monoclinic HfO₂ (P2₁/c), calcium atom occupying a hafnium lattice site, charge -1, spin 1/2, about C1 symmetry, nucleus: Hf with 7 O at 2.04 to 2.22 Å, 2.2 Å from the atom with the most spin by DD-PBE0 on HSE06 geometries (remark: this charge is never the stable one) => N↑ − N↓ in the atom's Voronoi cell -0.011 electrons
3C-SiC (F4̄3m), gold atom occupying a silicon lattice site, 3C polytype, charge 0, spin 3/2, about Td symmetry, nucleus: Si with 4 C at 1.89 Å, 5.34 Å from the atom with the most spin, mean of 12 alike by r2SCAN on HSE06 geometries => N↑ − N↓ in the atom's Voronoi cell 0.000 electrons
Si-I, substitutional zinc complexed with a sodium interstitial defect, charge 0, spin 1/2, about Cs symmetry, nucleus: Si with 4 Si at 2.35 to 2.36 Å, 6.05 Å from the atom with the most spin, mean of 2 alike by r2SCAN on HSE06 geometries (remark: probably depends on the cell's size) => N↑ − N↓ in the atom's Voronoi cell 0.024 electrons